Computed values

compound	symmetry	case	theory	result	lab value
magnesium cadmium sulfide (MgCd3S4)	P-43m	(001)-plane biaxial strain: -0.8%	PBEsol	lowest zone-center optical phonon frequency (negative if imaginary) 52.11 cm⁻¹	-
zirconium niobium selenide (ZrNbSe4)	I-4m2	-	TASK	density of states N(E) averaged over approximately EF ± 0.2 eV 0.380 states/eV per atom	-
Ti2CN	Pmma	-	PET-OMat-S (machine-learned potential)	E_f -1.2 eV per atom	-
Ag2TaPO6	P-1	-	r2SCAN	E_f -2.0 eV per atom	-
rhombohedral Se	R-3	at a pressure of 6 GPa	HSE06+D3	lattice parameter a 10.75 Å; cell parameter along the c axis 3.973 Å; mass per unit volume 5.936 g/cm3; mean nearest-neighbour distance 2.349 Å; shortest center-to-vertex distance in the Se coordination polyhedron 2.349 Å; longest center-to-vertex distance in the Se coordination polyhedron 2.349 Å	Se (rhombohedral Se6 (cyclohexaselenium), R-3) at ambient pressure: a = 11.362, c = 4.429 Å (293 K, X-ray diffraction); Se (rhombohedral Se6, R-3) at ambient pressure: density = 4.71 g/cm³
CaSnTe2	P4/mmm	-	LDA	conduction-band effective mass 0.11 mₑ	-
AsSI	P21/m	in the unit cell of AsSBr	DD-RSH-CAM	calculated E_gap 1.7 eV	-
FeAu5	Cmmm	-	r2SCAN+rVV10	E_f 0.1 eV per atom	-
SnPbGe2Te6	P312	(0001)-plane biaxial strain: -1%	mBEEF	density of states N(E) averaged over approximately EF ± 0.2 eV 0.292 states/eV per atom	-
intermetallic Ca2La4CoNi3	Cm	(001)-plane biaxial strain: -2%	PET-OMat-S (machine-learned potential)	mean atomic volume 26 Å^3/atom	-
intermetallic FeCoNi3	Cm	-	AM05	total magnetic moment per atom 1.2 μ_B/atom	-
RuCo2GeSi2	P4mm	-	HSE06	E_f -0.3 eV per atom	-
Ga6Se5S	P3m1	-	PET-OMAD-S+D3(BJ) (machine-learned potential)	bulk modulus B0 39 GPa	-
intermetallic CaSc2Rh3	P4/mmm	in the unit cell of CaSc2Pt3	HSE06	lowest zone-center optical phonon frequency (negative if imaginary) 69.49 cm⁻¹	-
intermetallic AlHfBi	P4/nmm	-	r2SCAN	density of states N(E) averaged over approximately EF ± 0.2 eV 0.328 states/eV per atom	-
Ba2Zn2AsSbF2	P4mm	-	r2SCANh	mean atomic volume 23 Å^3/atom	-
copper oxide (Cu2O3)	Fdd2	-	HSE06	calculated E_gap 1.4 eV	-
chalcopyrite AgAlSe2	-	-	PBEsol+D3(BJ)	E_f -0.5 eV per atom	-
FeRh3Al2	P4/mmm	-3% uniaxial strain along [100]	HISS	calculated E_gap 0.0 eV	-
barium zinc cadmium oxide (Ba2Zn3CdO6)	C2	-	HISS+SOC	mean atomic volume 14 Å^3/atom	-
BaB2SnO6	R-3	-	PBEsol	lowest zone-center optical phonon frequency (negative if imaginary) 89.58 cm⁻¹; mean high-frequency relative permittivity 3.304; mean long-wavelength refractive index 1.818; birefringence (ne − no) -0.124	-
intermetallic TaNiGa	P-6m2	-	MACE-MPA-0 (machine-learned potential)	lowest zone-center optical phonon frequency (negative if imaginary) 100.8 cm⁻¹	-
indium gallium arsenide (InGa3As4)	Pmm2	-	r2SCAN	lattice parameter a 4.077 Å; b-axis length 8.174 Å; cell parameter along the c axis 5.785 Å; mass per unit volume 5.372 g/cm3; mean nearest-neighbour distance 2.476 Å; average bond length from As to its 4 closest atoms 2.503 Å	-
Na2AgAuSe2	P-6m2	-	HSE06	E_f -0.7 eV per atom	-
gold aluminum sulfide (AuAlS2)	R-3m	-	TASK	conduction-band effective mass 0.36 mₑ	-
Ga2BAs2Sb	Imm2	-	evGW@r2SCAN	calculated E_gap 1.4 eV	-
CuSiAsS	R3m	-	r2SCAN	stiffness matrix element C13 41.72 GPa; stiffness matrix element C33 169.3 GPa; stiffness matrix element C44 34.27 GPa; Poisson's ratio νH in the Hill approximation 0.281; speed of sound (longitudinal, polycrystalline) 5.737 km s⁻¹; polycrystalline transverse sound velocity 3.168 km s⁻¹	-
calcium scandium copper silicide (CaScCu2Si2)	P-3m1	-	HSE12	density of states N(E) averaged over approximately EF ± 0.2 eV 0.308 states/eV per atom; Hill-averaged shear modulus GH 51.06 GPa; modulus of elasticity (Hill average) 126.1 GPa; stiffness matrix element C11 192.5 GPa; stiffness matrix element C12 33.35 GPa; stiffness matrix element C13 51.55 GPa	-
intermetallic PtRh2Al4	Cmmm	-	PBEsol	elastic Debye temperature θD 443.4 K	-
MgHgTe2	P3m1	at 1 GPa	r2SCAN	lattice parameter a 4.579 Å; cell parameter along the c axis 7.454 Å; mass per unit volume 5.891 g/cm3; mean nearest-neighbour distance 2.791 Å; shortest center-to-vertex distance in the Hg coordination polyhedron 2.823 Å; longest center-to-vertex distance in the Hg coordination polyhedron 2.831 Å	-
half-Heusler LiMgAs	-	-	PBEsol	κl,avg (300 K) 9.847 W m-1 K-1; isotopically pure lattice thermal conductivity κ_pure at 300 K, averaged over x, y and z 10.04 W m-1 K-1	-
Mg5S2Te3	I-4m2	-	LDA	mean atomic volume 28 Å^3/atom	-